Calculated properties

Calculations on a N interstitial (N_i) in indium gallium zinc oxide (#160) with r2SCAN with HSE06 band edges (remark: a lower state may be missing; the host's gap may be too narrow) yield a (0/+1) thermodynamic transition level above the valence band edge of 2.21 eV and a (0/+1) thermodynamic transition level below the conduction band edge of 0.82 eV.
Calculations on an Au interstitial (Au_i) in aluminum nitride with HSE06 hybrid DFT (remark: a lower state may be missing; spin-orbit coupling matters here, and is left out; less sure for a partly filled d or f shell; the host's gap may be too narrow; this method missed its lab check) yield a (−1/+1) thermodynamic transition level above the valence band edge of 4.26 eV and a (−1/+1) thermodynamic transition level below the conduction band edge of 1.34 eV.
With r2SCAN with HSE06 band edges, we obtain for a Mo interstitial (Mo_i) in monoclinic gallium oxide (remark: a lower state may be missing; less sure for a partly filled d or f shell; an unsure finite-size correction; a charge may not be stable; the host's gap may be too narrow) a (+3/+4) thermodynamic transition level above the valence band edge of 2.84 eV, a (+3/+4) thermodynamic transition level below the conduction band edge of 1.36 eV, a (+2/+3) thermodynamic transition level above the valence band edge of 2.94 eV and a (+2/+3) thermodynamic transition level below the conduction band edge of 1.26 eV.
With r2SCAN with HSE06 band edges, we obtain for a Ni atom occupying a Zr lattice site (Ni_Zr) in monoclinic zirconia (remark: less sure for a partly filled d or f shell; the host's gap may be too narrow; this method missed its lab check) a (−3/−2) thermodynamic transition level above the valence band edge of 4.89 eV and a (−3/−2) thermodynamic transition level below the conduction band edge of 0.32 eV.
Calculations on a Si atom occupying a Hf lattice site (Si_Hf) in monoclinic hafnium oxide (charge-state-specific ground-state geometry) with r2SCAN meta-GGA (remark: not checked against measurements) yield a (0/+1) thermodynamic transition level above the valence band edge of 0.11 eV, a linear pressure coefficient of ε(+1/0) − E_VBM of 33 meV/GPa and a d[EC − ε(+1/0)]/dP of -27 meV/GPa.
With DD-RSH-CAM, we obtain for a Ru atom occupying a Sr lattice site (Ru_Sr) in cubic strontium titanate (remark: less sure for a partly filled d or f shell; a charge may not be stable) a (−2/−1) thermodynamic transition level above the valence band edge of 4.07 eV and a (−2/−1) thermodynamic transition level below the conduction band edge of 0.20 eV.
With r2SCAN+rVV10, we obtain for O on Se's site beside a vacancy of Se across the layer in free-standing monolayer 2H-WSe2 (remark: such values missed their lab check) a (−1/0) thermodynamic transition level above the valence band edge of 1.54 eV, a (−1/0) thermodynamic transition level below the conduction band edge of 0.16 eV and a (0/-1) transition level referenced to vacuum of -3.81 eV.
With HSE06 + a hydrogenic model with r2SCAN's band mass, we obtain for a B atom occupying a N lattice site (B_N) in indium nitride (remark: an unsure finite-size correction; this method missed its lab check) a (+1/+2) thermodynamic transition level above the valence band edge of 0.66 eV, a (+1/+2) thermodynamic transition level below the conduction band edge of 0.02 eV, a (0/+1) thermodynamic transition level above the valence band edge of 0.68 eV and a (0/+1) thermodynamic transition level below the conduction band edge of 0.00 eV.
Measurements on SiC (phase not stated) find a defect level above the valence band of 0.42 eV (for Be, Hall mobility, acceptor, one of two levels of double acceptor, simplified analysis, Hall measurements). With DD-r2SCAN, we obtain for a Be atom occupying a C lattice site (Be_C) in 4H-silicon carbide (quasi-cubic C site, spin moment 1 μB in charge state -1 and 0 μB in charge state -2) (remark: the same atoms are lower as another defect) a (−2/−1) thermodynamic transition level above the valence band edge of 2.42 eV and a (−2/−1) thermodynamic transition level below the conduction band edge of 1.09 eV.
With r2SCAN meta-GGA, we obtain for the Al–Al complex (Al_Si–Al_Si) in silicon (charge-state-specific ground-state geometry) a (−1/0) thermodynamic transition level above the valence band edge of 0.25 eV, a linear pressure coefficient of ε(0/-1) − E_VBM of -4 meV/GPa and a d[EC − ε(0/-1)]/dP of -14 meV/GPa.
With rev-vdW-DF2, we obtain for C_S substitutional impurity in free-standing monolayer SnS with a puckered honeycomb lattice (remark: such values missed their lab check) a (−1/0) thermodynamic transition level above the valence band edge of 0.95 eV, a (−1/0) thermodynamic transition level below the conduction band edge of 0.56 eV and a (0/-1) transition level referenced to vacuum of -3.84 eV.
With HSE06 hybrid DFT, we obtain for an Ag interstitial (Ag_i) in β-silicon nitride (#176) (spin magnetic moments of 0 and 1 μB in charge states +1 and 0, respectively) a (0/+1) thermodynamic transition level above the valence band edge of 4.49 eV and a (0/+1) thermodynamic transition level below the conduction band edge of 1.28 eV.
Calculations on Ti on Mo's site beside an adatom of H in free-standing monolayer 2H-MoS2 with r2SCAN+rVV10 + spin-orbit coupling (remark: the same atoms are lower as another defect; such values missed their lab check) yield a (0/+1) thermodynamic transition level above the valence band edge of -0.19 eV, a (0/+1) thermodynamic transition level below the conduction band edge of 1.92 eV, a (+1/0) transition level referenced to vacuum of -6.31 eV, a (−1/0) thermodynamic transition level above the valence band edge of 0.71 eV, a (−1/0) thermodynamic transition level below the conduction band edge of 1.02 eV and a (0/-1) transition level referenced to vacuum of -5.42 eV.
Calculations on a Hf atom occupying a W lattice site (Hf_W) in 2H-tungsten disulfide with r2SCAN+rVV10 with HSE06 band edges (remark: spin-orbit coupling matters here, and is left out; less sure for a partly filled d or f shell) yield a (−1/0) thermodynamic transition level above the valence band edge of 0.35 eV, a (−1/0) thermodynamic transition level below the conduction band edge of 1.23 eV, a (−2/−1) thermodynamic transition level above the valence band edge of 0.82 eV and a (−2/−1) thermodynamic transition level below the conduction band edge of 0.76 eV.
With r2SCAN meta-GGA, we obtain for an extra indium atom in sp² amorphous BN (average of the lowest-energy sites of the cells) (remark: not checked against measurements; the glass is a bond-switching model; charge or spin leaves the guest in some cells; an electronic state is unsure; inside a band) a (+2/+3) thermodynamic transition level above the valence band edge of -1.14 eV.
With r2SCAN meta-GGA, we obtain for a Nb atom occupying a Si lattice site (Nb_Si) in α-quartz silica (charge-state-specific ground-state geometry) (remark: not checked against measurements) a (0/+1) thermodynamic transition level above the valence band edge of 3.92 eV, a linear pressure coefficient of ε(+1/0) − E_VBM of 22 meV/GPa and a d[EC − ε(+1/0)]/dP of 71 meV/GPa.
Calculations on a Hf atom occupying a Mg lattice site (Hf_Mg) in rutile magnesium fluoride with r2SCAN with HSE06 band edges (remark: spin-orbit coupling matters here, and is left out; less sure for a partly filled d or f shell; an unsure finite-size correction; the host's gap may be too narrow) yield a (+1/+2) thermodynamic transition level above the valence band edge of 6.06 eV and a (+1/+2) thermodynamic transition level below the conduction band edge of 3.40 eV.
Calculations on a P atom occupying an Al lattice site (P_Al) in corundum (alumina) (spin magnetic moments of 0 and 1 μB in charge states -2 and -3, respectively) with HISS (remark: one charge is never the lowest (negative U); this method missed its lab check) yield a (−3/−2) thermodynamic transition level above the valence band edge of 7.84 eV and a (−3/−2) thermodynamic transition level below the conduction band edge of 1.60 eV.
With r2SCAN+rVV10, we obtain for CH3 on N's site in free-standing monolayer h-BN (remark: the carrier is lower when delocalised; one charge is never the lowest in HSE06 (negative U); such values missed their lab check) a (+1/+2) thermodynamic transition level above the valence band edge of -1.49 eV and a (+2/+1) transition level referenced to vacuum of -7.53 eV.
Calculations on an adatom of Bi on free-standing monolayer 2H-MoTe2 with rev-vdW-DF2 (remark: such values missed their lab check) yield a (0/+1) thermodynamic transition level above the valence band edge of 0.21 eV, a (0/+1) thermodynamic transition level below the conduction band edge of 0.89 eV, a (+1/0) transition level referenced to vacuum of -4.87 eV, a (−1/0) thermodynamic transition level above the valence band edge of 0.99 eV, a (−1/0) thermodynamic transition level below the conduction band edge of 0.12 eV and a (0/-1) transition level referenced to vacuum of -4.09 eV.
With r2SCAN meta-GGA, we obtain for a Hg substitutional (Hg_C) in carbon (#227) (spin magnetic moments of 2 and 1 μB in charge states 0 and -1, respectively) (remark: the spin is unsure; this method missed its lab check) a (−1/0) thermodynamic transition level above the valence band edge of 2.34 eV and a (−1/0) thermodynamic transition level below the conduction band edge of 2.02 eV.
With DD-r2SCAN, we obtain for the Zn vacancy (V_Zn) in zinc oxide (spin magnetic moments of 3 and 2 μB in charge states +1 and 0, respectively) a (0/+1) thermodynamic transition level above the valence band edge of 0.86 eV and a (0/+1) thermodynamic transition level below the conduction band edge of 2.49 eV.
With r2SCAN with HSE06 band edges, we obtain for a Ru interstitial (Ru_i) in zircon-type hafnium silicate (remark: a lower state may be missing; less sure for a partly filled d or f shell; the carriers may be the host's own; a charge may not be stable; the host's gap may be too narrow) a (−4/−2) thermodynamic transition level above the valence band edge of 6.61 eV and a (−4/−2) thermodynamic transition level below the conduction band edge of 0.63 eV.
With r2SCAN+rVV10 on r2SCAN geometries, we obtain for an extra Mg atom in ordinary-density amorphous SiO2 built by bond switching (average of the lowest-energy sites of the cells) (remark: not checked against measurements; the glass is a bond-switching model) a (0/+2) thermodynamic transition level above the valence band edge of 3.51 eV.